Computed values

1. Sc2Fe3Ir [R-3m], neutral Sc on the Ir site, supercell size: 24 atoms: OFR2 N(E) within ~0.4 eV of EF 0.777 states/eV per atom, spin polarization near the Fermi level -9.08 %, cell spin magnetic moment 20.25 Bohr magnetons, maximum atom-resolved spin moment 2.264 Bohr magnetons
2. LaY3In2(110) surface [Pmc21], film thickness 9.3 Å: GGA-PBEsol γ_surf 1.1 J/m²
3. Ag6Cu [Immm]: r²SCAN V/N 17 Å3/atom
4. C54 TiGe2(010) surface, film thickness 10.7 Å: optB88-vdW N(E) within ~0.2 eV of EF 0.511 states/eV per atom
5. CrPd14Ag [P4/mmm], neutral B in an interstitial position, relative to the pure elements, supercell of 32 atoms: SevenNet-0 (machine-learned potential) defect formation energy -1.1 eV
6. Fe3Co2Pt4Ni [Pmm2]: r²SCAN lowest optical phonon frequency at Γ (imaginary shown as negative) -77.57 cm-1
7. Sc3Pt3CuGe2 [P31m], Sc-site Y, 1 of 9 replaced: PET-OMAD-S (machine-learned potential) substitution energy E_sub 0.1 eV
8. Ag4Cu5, (001)-oriented film, ~12 Å thick ({531} of the parent cubic lattice): HSE03 calculated band gap 0.0 eV
9. cubic BaSnO3, neutral Ba interstitial, relative to the pure elements, supercell of 40 atoms: r²SCAN (remark: doubtful) defect formation energy 10.2 eV
10. BeCdSe2(110) surface [I-42d], film thickness 8.0 Å: vdW-DF-cx electron affinity 3.8 eV
11. MnPt3 [P63/mmc], Mn-site Cr, 16.7% Cr substitution: HISS N(E) within ~0.4 eV of EF 0.407 states/eV per atom, spin polarization near the Fermi level -11.69 %, cell spin magnetic moment 33.56 Bohr magnetons, maximum atom-resolved spin moment 4.437 Bohr magnetons
12. Mn12SiGe3 [Pm-3m]: r2SCAN+rVV10 (remark: doubtful: the cells may be in different spin or electronic states, so their differences needn't come from the stated change) heat of formation -0.1 eV atom⁻¹